Calculated properties

formula, space group, system, theory, remark, work function φ [eV]
W4Rh5Zn, P4/mmm, "(110) surface, 7.8 Å film", DFT-r2SCAN, -, 4.72
monoclinic V6C5, C2/m, "(110) surface, 12.5 Å film", DFT-r2SCAN, -, 3.37
monoclinic SnGaAu3, "P2_1/m, monoclinic", "(010) surface, slab thickness = 4.2 Å", DFT-HSE06, -, 4.45
monoclinic Sc5SiS5, "C2/m, monoclinic", "(100) surface, slab thickness = 16.5 Å", DFT-PBEsol, -, 3.78
hexagonal Ru3Cr, "P6_3/mmc, hexagonal", "(10-10) surface, slab thickness = 11.5 Å", DFT-r2SCAN, "doubtful: the cells may be in different spin or electronic states, so their differences needn't come from the stated change", 4.73
tetragonal CuPd7P2, "I4/mmm, tetragonal", "(100) surface, slab thickness = 3.9 Å", r²SCAN+SOC, -, 4.67
monoclinic ZrTe2, "C2/m, monoclinic", "(001) surface, slab thickness = 14.5 Å", optB88-vdW, -, 4.69
tetragonal ThAsS, "P4/nmm, tetragonal", "(101) surface, slab thickness = 7.2 Å", r²SCAN+D4, -, 4.28
In4AsSb3, C2/m, "(010) surface, 8.3 Å film", DFT (LDA), -, 4.80
tetragonal Ni4IrSc5, "P4/mmm, tetragonal", "(110) surface, slab thickness = 4.4 Å", DFT-r2SCAN, -, 3.30
cubic CoIrGe2, "Fm-3m, cubic", "(110) surface, slab thickness = 8.5 Å", DFT-r2SCAN, -, 4.76
hexagonal PtRu4, "P6_3/mmc, hexagonal", "(10-10) surface, slab thickness = 9.4 Å", DFT-r2SCAN, -, 4.96
MnPt7Ge2, I4/mmm, "(100) surface, 3.9 Å film", DFT-PBEsol, -, 5.04
Zn2Pd6B, -, "(111)-oriented slab, roughly 9 angstroms thick, using the ordered phase's crystallographic axes, outermost palladium atoms replaced by platinum", DFT-r2SCAN, -, 5.39
monoclinic Co2La6N, "C2/m, monoclinic", "(010) surface, slab thickness = 7.7 Å", DFT-HSE06, -, 2.31
ScZr2N3, -, "(10-10) film, about 11 Å thick ({211} on the underlying cubic axes), with C for the outermost N", DFT (LDA), -, 4.18
Ag2Ta3, -, "(110)-oriented slab, ≈7 Å thick, Ag → Cd substitution at the outermost Ag sites", DFT-HSE06, -, 4.60
SrLaZn2Si2, P-3m1, "(11-20) surface, 10.5 Å film", HISS, -, 3.39
tetragonal AuPtW, "P4/nmm, tetragonal", "(100) surface, slab thickness = 4.2 Å", DFT-PBEsol, -, 4.87
hexagonal SnCu3, "P6_3/mmc, hexagonal", "(11-20) surface, slab thickness = 11.0 Å", DFT-r2SCAN, -, 4.62
hexagonal V3Se4, "P6_3/m, hexagonal", "(0001) surface, slab thickness = 5.0 Å", DFT-PBEsol, -, 4.74
TaH2, -, "(111)-oriented slab, slab thickness of about 10 Å", MS-B86bl, -, 3.90
orthorhombic NiYMg2, "Cmcm, orthorhombic", "(010) surface, slab thickness = 9.9 Å", DFT (LDA), -, 3.16
trigonal Ag2Pt7, "P-31m, trigonal", "(0001) surface, slab thickness = 6.9 Å", DFT-HSE06, -, 5.82